Calculated properties

[LC-ωPBE-D3(BJ)/SMD//B3LYP-D4] Si–O bond cleavage in SiH2(GeH3)-OH (a cluster model of SiGe) by HF together with H3O⁺ in aqueous solution, explicit solvation by 3 extra waters, 1 molar etchant in preassociated form, associative channel (remark: this method missed its lab check): Gibbs free energy of the reactant complex relative to the separated reactants at 25 °C = 27.9 kJ/mol, Gibbs free energy of the first transition state (Si-F bond formation and 3 H transfers) relative to the separated reactants at 25 °C = 45.5 kJ/mol, relative Gibbs energy of the intermediate adduct (25 °C, separated reactants taken as zero) = 8.5 kJ/mol, Gibbs free energy of the product complex relative to the separated reactants at 25 °C = 2.4 kJ/mol
[ωB97M-V/C-PCM//B3LYP-D4] Sc–N bond cleavage in Sc(OH)2(H2O)-NHSc(OH)2(H2O) (a cluster model of ScN) by HF together with H3O⁺ in aqueous solution, microsolvated by 3 additional H2O, c(preassociated etchant) = 1 mol/L, entering ligand first adds to the metal center (remark: this method missed its lab check; includes the metal's uptake of water; the metal may hold too few waters; forms with a further bridge, which can be much lower, were left out): Gibbs free energy of the reactant complex relative to the separated reactants at 25 °C = -205.5 kJ/mol, ΔG_TS1 relative to the sum of the isolated reactants (Sc–F bond making, T = 25 °C) = -169.4 kJ/mol, ΔG(separated reactants → intermediate) at 25 °C, with the bond still intact and a new ligand other than water on the metal = -241.5 kJ/mol, ΔG(separated reactants → TS2) for Sc–N bond cleavage with transfer of hydrogen at 25 °C = -183.7 kJ/mol, Gibbs free energy of the product complex relative to the separated reactants at 25 °C = -314.4 kJ/mol
[r²SCAN-D4/SMD//B3LYP-D4] Ge-Si bond oxidation in an aqueous medium with H2O2 as the oxidizing agent (SiGe represented by a GeH2(SiH3)-SiH3 cluster), 1 extra explicit H2O, etchant concentration 1 mol/L, multi-step oxidative route (remark: this method missed its lab check): Gibbs free energy of the reactant complex relative to the separated reactants at 25 °C = 26.1 kJ/mol, ΔG_TS1 relative to the sum of the isolated reactants (Si–O bond making, T = 25 °C) = 134.3 kJ/mol, intermediate Gibbs free energy w.r.t. reactants at infinite separation (unbroken bond, 25 °C) = 127.5 kJ/mol, Gibbs energy of the second transition state relative to the separated reactants (Ge-O forms, Ge-Si breaks and O-O breaks, 25 °C) = 115.3 kJ/mol, Gibbs free energy of the product complex relative to the separated reactants at 25 °C = -390.3 kJ/mol
[r²SCAN-D4/SMD//B3LYP-D4] the aqueous cleavage of the Si-Si bond of SiF3-SiH2BH3⁻ (a cluster model of boron-doped silicon) by water, 3 further explicit waters, in pure water, associative path (remark: this method missed its lab check): Gibbs free energy of the reactant complex relative to the separated reactants at 25 °C = 20.1 kJ/mol, Gibbs free energy of the first transition state (Si-O bond formation and 2 H transfers) relative to the separated reactants at 25 °C = 48.9 kJ/mol, relative Gibbs energy of the intermediate adduct (25 °C, separated reactants taken as zero) = 33.3 kJ/mol, ΔG‡ measured from the separated reactants at 25 °C (TS2: Si–Si scission and H transfer) = 112.7 kJ/mol, Gibbs free energy of the product complex relative to the separated reactants at 25 °C = -81.7 kJ/mol
[LC-ωPBE-D3(BJ)/SMD//B3LYP-D4] the aqueous cleavage of the Si-N bond of SiF3-N(SiH3)2 (a cluster model of silicon nitride) by H3PO4, 2 further explicit waters, etchant at 1 mol/L, associative path (remark: this method missed its lab check): Gibbs free energy of the reactant complex relative to the separated reactants at 25 °C = 23.2 kJ/mol, ΔG_TS1 relative to the sum of the isolated reactants (Si–O bond making, T = 25 °C) = 39.7 kJ/mol, relative Gibbs energy of intermediate 1 (adduct, 25 °C, separated reactants = 0) = 20.7 kJ/mol, second-intermediate free energy referenced to the free reactants (adduct, 25 °C) = 18.4 kJ/mol, free energy at 25 °C of the third activated complex (2 hydrogen transfers) with the separated reactants taken as zero = 25.6 kJ/mol, Int3 adduct free energy vs. free reactants (25 °C) = 9.0 kJ/mol
[r²SCAN-D4/SMD//B3LYP-D4] Ge–O bond cleavage of the Ge(GeH3)2(OH)–OGeH3 cluster (native GeOx model) by H3PO4 in water, with 3 extra explicit water molecules and 1 M etchant, via an associative route (remark: this method missed its lab check): Gibbs free energy of the reactant complex relative to the separated reactants at 25 °C = -2.7 kJ/mol, relative Gibbs energy of TS1 (Ge-O bond forming and H transfer, 25 °C, separated reactants taken as zero) = 37.4 kJ/mol, relative Gibbs energy of intermediate 1 (adduct, 25 °C, separated reactants = 0) = 21.5 kJ/mol, ΔG of TS2 vs. separated reactants (H transfer, 25 °C) = 32.2 kJ/mol, second-intermediate free energy referenced to the free reactants (adduct, 25 °C) = 33.2 kJ/mol, ΔG‡(TS3) relative to separated reactants (Ge–O scission + 2 H transfers, 25 °C) = 22.9 kJ/mol
[PBE0-D3(BJ)/SMD//B3LYP-D4] combined attack of H3PO4(aq) and H3O⁺(aq) that cleaves the Si–N bond in silicon nitride modeled as the cluster Si(NHSiH3)2(OH)-NHSiH3, explicit solvation by 3 extra waters, 1 molar etchant in preassociated form, associative channel (remark: this method missed its lab check): Gibbs free energy of the reactant complex relative to the separated reactants at 25 °C = 12.0 kJ/mol, ΔG_TS1 relative to the sum of the isolated reactants (Si–O bond making, T = 25 °C) = 45.2 kJ/mol, relative Gibbs energy of intermediate 1 (adduct, 25 °C, separated reactants = 0) = 18.1 kJ/mol, second-intermediate free energy referenced to the free reactants (adduct, 25 °C) = -3.2 kJ/mol, ΔG of TS2 vs. separated reactants (H transfer, 25 °C) = 5.8 kJ/mol, Int3 adduct free energy vs. free reactants (25 °C) = -3.3 kJ/mol
[ωB97M-V/C-PCM//B3LYP-D4] Si–N bond-breaking step in the wet etching of SiCN (modeled by the Si(CH3)(NH2)2-NHSiH3 cluster) by aqueous HO2⁻ with retention of the etchant's O–O bond, with 3 extra explicit water molecules and 1 M etchant, via an associative route (remark: this method missed its lab check): Gibbs free energy of the reactant complex relative to the separated reactants at 25 °C = 19.3 kJ/mol, ΔG_TS1 relative to the sum of the isolated reactants (Si–O bond making, T = 25 °C) = 45.7 kJ/mol, relative Gibbs energy of intermediate 1 (adduct, 25 °C, separated reactants = 0) = 40.0 kJ/mol, ΔG of TS2 vs. separated reactants (H transfer, 25 °C) = 72.3 kJ/mol, second-intermediate free energy referenced to the free reactants (adduct, 25 °C) = 69.3 kJ/mol, Gibbs free energy of the product complex relative to the separated reactants at 25 °C = -11.0 kJ/mol
[PBE0-D3(BJ)/SMD//B3LYP-D4] aqueous-phase Si–N bond breaking by HF in silicon nitride modeled by the Si(OH)3-NH2 cluster, with 6 extra explicit water molecules and 1 M etchant, via an associative route (remark: this method missed its lab check): Gibbs free energy of the reactant complex relative to the separated reactants at 25 °C = -15.7 kJ/mol, ΔG_TS1 relative to the sum of the isolated reactants (Si–F bond making, T = 25 °C) = 20.4 kJ/mol, relative Gibbs energy of the intermediate adduct (25 °C, separated reactants taken as zero) = -38.2 kJ/mol, ΔG(separated reactants → TS2) for Si–N bond cleavage with transfer of hydrogen at 25 °C = -17.5 kJ/mol, Gibbs free energy of the product complex relative to the separated reactants at 25 °C = -51.3 kJ/mol
[PBE0-D3(BJ)/SMD//B3LYP-D4] Zr–O bond cleavage by H3PO4 in the zirconium silicate cluster model ZrF3-OSi(OH)3 in aqueous solution, 3 added explicit waters, c(etchant) = 1 mol/L, via initial addition of the new group to the metal (remark: this method missed its lab check; includes the metal's uptake of water; the metal may hold too few waters; forms with a further bridge, which can be much lower, were left out): Gibbs free energy of the reactant complex relative to the separated reactants at 25 °C = -57.8 kJ/mol, ΔG_TS1 relative to the sum of the isolated reactants (Zr–O bond making, T = 25 °C) = -28.5 kJ/mol, G_rel of the 1st intermediate (intact bond, new metal-bound group other than H2O, T = 25 °C, referenced to separated reactants) = -80.1 kJ/mol, ΔG of TS2 vs. separated reactants (H transfer, 25 °C) = -70.3 kJ/mol, relative Gibbs energy ΔG of INT2 (bond uncleaved, incoming non-water group bound to the metal, 25 °C, separated reactants as zero) = -66.0 kJ/mol, Gibbs free energy of TS3 (Zr-O bond cleavage) relative to the separated reactants at 25 °C = -44.5 kJ/mol
[PBE0-D3(BJ)/SMD//B3LYP-D4] NH2O⁻-induced Si–Si bond breaking in water at a SiH-Si vertex of the H-passivated Si10 cage mimicking Si(111), with 3 extra explicit water molecules and 1 M etchant, via an associative route (remark: this method missed its lab check): Gibbs free energy of the reactant complex relative to the separated reactants at 25 °C = 24.0 kJ/mol, ΔG_TS1 relative to the sum of the isolated reactants (Si–O bond making, T = 25 °C) = 36.5 kJ/mol, relative Gibbs energy of intermediate 1 (adduct, 25 °C, separated reactants = 0) = 11.2 kJ/mol, ΔG(IM2) relative to isolated reactants (bond cleaved, new group on central atom, T = 25 °C) = 56.2 kJ/mol, Gibbs energy ΔG of transition state 3 (hydrogen transfer step) with respect to infinitely separated reactants at 25 °C = 81.5 kJ/mol, Gibbs free energy of the product complex relative to the separated reactants at 25 °C = 0.5 kJ/mol
[ωB97M-V/C-PCM//B3LYP-D4] aqueous cleavage of the Zn-O bond of Zn(OH)(H2O)2-OSn(OH)3 (a cluster model of an oxide of In, Ga, Zn or Sn, such as IGZO or ITO) by water, hydrolysis in pure water, 3 additional explicit water molecules (remark: this method missed its lab check; includes the metal's uptake of water; the metal may hold too few waters; forms with a further bridge, which can be much lower, were left out): Gibbs free energy of the reactant complex relative to the separated reactants at 25 °C = -109.3 kJ/mol, activation free energy ΔG‡ for breaking the Zn-O bond at 25 °C (referenced to infinitely separated reactants) = -69.9 kJ/mol, Gibbs free energy of the product complex relative to the separated reactants at 25 °C = -79.7 kJ/mol
[PBE0-D3(BJ)/SMD//B3LYP-D4] the aqueous cleavage of the Si-H bond of Si(OSiH3)(SiH3)2-H (a cluster model of silicon's native oxide) by HF with H3O⁺, 3 further explicit waters, etchant at 1 mol/L, its parts already together, associative path (remark: this method missed its lab check): Gibbs free energy of the reactant complex relative to the separated reactants at 25 °C = 28.5 kJ/mol, Gibbs free energy of the first transition state (Si-F bond formation and 2 H transfers) relative to the separated reactants at 25 °C = 63.1 kJ/mol, relative Gibbs energy of intermediate 1 (adduct, 25 °C, separated reactants = 0) = 56.9 kJ/mol, ΔG of TS2 vs. separated reactants (H transfer, 25 °C) = 61.3 kJ/mol, second-intermediate free energy referenced to the free reactants (adduct, 25 °C) = 60.5 kJ/mol, free energy of the third TS referenced to infinitely separated reactants (Si–H breaks and H transfer) at 25 °C = 80.6 kJ/mol
[PBE0-D3(BJ)/SMD//B3LYP-D4] the aqueous cleavage of the Mo-O bond of MoO2(OH)-OMoO2OH (a cluster model of MoO3) by oxalic acid, 3 further explicit waters, etchant at 1 mol/L, a path on which the metal first binds the new group (remark: this method missed its lab check; includes the metal's uptake of water; the metal may hold too few waters; forms with a further bridge, which can be much lower, were left out): Gibbs free energy of the reactant complex relative to the separated reactants at 25 °C = 19.5 kJ/mol, ΔG_TS1 relative to the sum of the isolated reactants (Mo–O bond making, T = 25 °C) = 38.4 kJ/mol, G_rel of the 1st intermediate (intact bond, new metal-bound group other than H2O, T = 25 °C, referenced to separated reactants) = -5.2 kJ/mol, relative Gibbs energy ΔG of INT2 (bond uncleaved, incoming non-water group bound to the metal, 25 °C, separated reactants as zero) = -10.4 kJ/mol, Gibbs free energy of TS3 (Mo-O bond cleavage) relative to the separated reactants at 25 °C = 20.0 kJ/mol, Gibbs free energy of the product complex relative to the separated reactants at 25 °C = -2.3 kJ/mol
[PBE0-D3(BJ)/SMD//B3LYP-D4] In–O bond cleavage by HF in the indium silicate cluster model In(OH)2(H2O)-OSi(OH)3 in aqueous solution, 3 added explicit waters, c(etchant) = 1 mol/L, via initial addition of the new group to the metal (remark: this method missed its lab check; includes the metal's uptake of water; the metal may hold too few waters; forms with a further bridge, which can be much lower, were left out): Gibbs free energy of the reactant complex relative to the separated reactants at 25 °C = -45.1 kJ/mol, ΔG_TS1 relative to the sum of the isolated reactants (In–F bond making, T = 25 °C) = -9.6 kJ/mol
[ωB97M-V/C-PCM//B3LYP-D4] reaction of HF with In(OH)F(H2O)–OIn(OH)2(H2O) (model compound for In2O3) that cleaves the In–O linkage in aqueous solution, 3 added explicit waters, c(etchant) = 1 mol/L, via initial addition of the new group to the metal (remark: this method missed its lab check; includes the metal's uptake of water; the metal may hold too few waters; forms with a further bridge, which can be much lower, were left out): Gibbs free energy of the reactant complex relative to the separated reactants at 25 °C = -106.9 kJ/mol, ΔG_TS1 relative to the sum of the isolated reactants (In–F bond making, T = 25 °C) = -77.3 kJ/mol, Gibbs free energy of the product complex relative to the separated reactants at 25 °C = -94.7 kJ/mol
[ωB97M-V/C-PCM//B3LYP-D4] aqueous-phase oxidation of SiHF-Si at its Si-Si bond (edge site, H-passivated Si10 cluster, (100) model) by H2O2 with HF, stepwise oxidation by 1 molar preassociated etchant with 3 added explicit waters (remark: this method missed its lab check): Gibbs free energy of the reactant complex relative to the separated reactants at 25 °C = 26.5 kJ/mol, relative Gibbs energy of TS1 (Si-O bond forming and H transfer, 25 °C, separated reactants taken as zero) = 53.3 kJ/mol, relative Gibbs energy of the intermediate adduct (25 °C, separated reactants taken as zero) = 57.3 kJ/mol, free energy of the second transition state (Si–O bond forming, Si–Si and O–O bonds breaking, hydrogen transfer) with respect to the isolated reactants at 25 °C = 82.7 kJ/mol, Gibbs free energy of the product complex relative to the separated reactants at 25 °C = -474.1 kJ/mol
[ωB97M-V/C-PCM//B3LYP-D4] Si(NH2)2(OH)-NH2 + HO2⁻ (O-O intact) in aqueous solution, Si-N bond cleavage (silicon nitride cluster model), with 3 extra explicit water molecules and 1 M etchant, via an associative route (remark: this method missed its lab check): Gibbs free energy of the reactant complex relative to the separated reactants at 25 °C = 4.2 kJ/mol, ΔG_TS1 relative to the sum of the isolated reactants (Si–O bond making, T = 25 °C) = 40.6 kJ/mol, relative Gibbs energy of intermediate 1 (adduct, 25 °C, separated reactants = 0) = 23.7 kJ/mol, ΔG of TS2 vs. separated reactants (H transfer, 25 °C) = 35.8 kJ/mol, second-intermediate free energy referenced to the free reactants (adduct, 25 °C) = 17.6 kJ/mol, Gibbs energy ΔG of transition state 3 (hydrogen transfer step) with respect to infinitely separated reactants at 25 °C = 22.1 kJ/mol
[LC-ωPBE-D3(BJ)/SMD//B3LYP-D4] Ge–O bond cleavage in GeH3-OH via acid hydrolysis with H3O⁺ in water, with 3 extra explicit water molecules and 1 M etchant, via an associative route (remark: this method missed its lab check): Gibbs free energy of the reactant complex relative to the separated reactants at 25 °C = 22.3 kJ/mol, relative Gibbs energy of TS1 (Ge-O bond forming and H transfer, 25 °C, separated reactants taken as zero) = 33.6 kJ/mol, relative Gibbs energy of the intermediate adduct (25 °C, separated reactants taken as zero) = 29.8 kJ/mol, ΔG(separated reactants → TS2) for Ge–O bond cleavage with transfer of hydrogen at 25 °C = 36.2 kJ/mol, Gibbs free energy of the product complex relative to the separated reactants at 25 °C = 22.6 kJ/mol
[ωB97M-V/SMD//B3LYP-D4] the aqueous cleavage of the Si-N bond of Si(NH2)3-NH2 (a cluster model of silicon nitride) by water, 6 further explicit waters, in pure water, associative path (remark: this method missed its lab check): Gibbs free energy of the reactant complex relative to the separated reactants at 25 °C = 11.5 kJ/mol, ΔG_TS1 relative to the sum of the isolated reactants (Si–O bond making, T = 25 °C) = 71.0 kJ/mol, relative Gibbs energy of intermediate 1 (adduct, 25 °C, separated reactants = 0) = -5.8 kJ/mol, second-intermediate free energy referenced to the free reactants (adduct, 25 °C) = -9.7 kJ/mol, ΔG of TS2 vs. separated reactants (Si–N cleavage, 25 °C) = -6.2 kJ/mol, Gibbs free energy of the product complex relative to the separated reactants at 25 °C = -72.3 kJ/mol
[PBE0-D3(BJ)/SMD//B3LYP-D4] aqueous cleavage of the Ge-Si bond of GeH2-Si on an edge of a ten-atom cage cut from silicon and capped with H, as on a (100) face, with Si elsewhere (a cluster model of SiGe) by F⁻, microsolvated by 3 additional H2O, c(etchant) = 1 mol/L, direct path without an adduct (remark: this method missed its lab check): Gibbs free energy of the reactant complex relative to the separated reactants at 25 °C = 31.8 kJ/mol, Gibbs energy of the first transition state relative to the separated reactants (Ge-F forms, Ge-O forms and Ge-Si breaks, 25 °C) = 158.2 kJ/mol, G(intermediate) − G(separated reactants) at 25 °C (bond broken, new group on the center) = 155.4 kJ/mol, ΔG(separated reactants → TS2) for Ge–F bond cleavage with transfer of hydrogen at 25 °C = 161.2 kJ/mol, Gibbs free energy of the product complex relative to the separated reactants at 25 °C = 90.6 kJ/mol
[LC-ωPBE-D3(BJ)/SMD//B3LYP-D4] aqueous cleavage of the Si-C bond of Si(OH)2-CH2 in the ring Si(OH)2CH2(SiH2CH2) (a cluster model of SiC or SiCO) by HF, with 3 extra explicit water molecules and 1 M etchant, via an associative route (remark: this method missed its lab check): Gibbs free energy of the reactant complex relative to the separated reactants at 25 °C = 23.7 kJ/mol, relative Gibbs energy of TS1 (Si-F bond forming and H transfer, 25 °C, separated reactants taken as zero) = 70.0 kJ/mol, relative Gibbs energy of the intermediate adduct (25 °C, separated reactants taken as zero) = 68.7 kJ/mol, TS2 free energy relative to the reactants at infinite separation (Si-C breaking, transfer of 2 H, T = 25 °C) = 103.4 kJ/mol, Gibbs free energy of the product complex relative to the separated reactants at 25 °C = -165.7 kJ/mol
[DLPNO-CCSD(T)/CBS//B3LYP-D4 plus ωB97M-V/SMD solvation] the aqueous cleavage of the Si-H bond of SiH(NH2)2-H (a cluster model of hydrogen-rich nitride or polysilazane) by OH⁻, 3 further explicit waters, etchant at 1 mol/L, associative path (remark: this method missed its lab check): Gibbs free energy of the reactant complex relative to the separated reactants at 25 °C = 34.4 kJ/mol, relative Gibbs energy of TS1 (Si-O bond forming and H transfer, 25 °C, separated reactants taken as zero) = 62.7 kJ/mol, relative Gibbs energy of intermediate 1 (adduct, 25 °C, separated reactants = 0) = 24.1 kJ/mol, ΔG of TS2 vs. separated reactants (Si–H cleavage, 25 °C) = 60.4 kJ/mol, ΔG(IM2) relative to isolated reactants (bond cleaved, new group on central atom, T = 25 °C) = 18.6 kJ/mol, Gibbs energy ΔG of transition state 3 (hydrogen transfer step) with respect to infinitely separated reactants at 25 °C = 28.2 kJ/mol
[PBE0-D3(BJ)/SMD//B3LYP-D4] the aqueous oxidation of the Ge-H bond of Ge(GeH3)3-H (a cluster model of germanium) by H2O2 with F⁻, 3 further explicit waters, etchant at 1 mol/L, its parts already together, one-step oxidation (remark: this method missed its lab check): Gibbs free energy of the reactant complex relative to the separated reactants at 25 °C = 17.0 kJ/mol, Gibbs energy barrier ΔG‡ from separated reactants, new Ge-O and H-O bonds, cleaved Ge-H and O-O bonds and H transfer, 25 °C = 124.7 kJ/mol, Gibbs free energy of the product complex relative to the separated reactants at 25 °C = -328.3 kJ/mol